First-principles data

orthorhombic Zr3CN2 in Immm, orthorhombic; DFT (r2SCAN); ρλ product along the least favorable axis: 12.1 ×10⁻¹⁶ Ω m²
orthorhombic Co5NiPt4 in Pmmm, orthorhombic; DFT (r2SCAN); ρλ product along the least favorable axis: 15.6 ×10⁻¹⁶ Ω m²; current spin polarization: 57 %
trigonal Ca2InGa6 in P-3m1, trigonal; DFT (r2SCAN); ρλ product along the least favorable axis: 26.2 ×10⁻¹⁶ Ω m²
monoclinic ordered MgAuSb0.5As0.5 in Pm, monoclinic; DFT (r2SCAN); ρλ product along the least favorable axis: 60.5 ×10⁻¹⁶ Ω m²
monoclinic ordered Tl3Te1.5S0.5 in C2/m, monoclinic; r²SCAN+rVV10; ρλ product along the least favorable axis: 864 ×10⁻¹⁶ Ω m²
rhombohedral CuNi3Pd2Te8 in R3m, rhombohedral; DFT (r2SCAN); ρλ product along the least favorable axis: 21.4 ×10⁻¹⁶ Ω m²; current spin polarization: 3 %
monoclinic Tl2MnCr2Te6 in C2/m, monoclinic; r²SCAN+rVV10; ρλ product along the least favorable axis: 72.2 ×10⁻¹⁶ Ω m²; current spin polarization: 46 %
Sc2BiTe in R3m; r²SCAN+rVV10; ρλ product along the least favorable axis: 65.2 ×10⁻¹⁶ Ω m²; current spin polarization: -14 %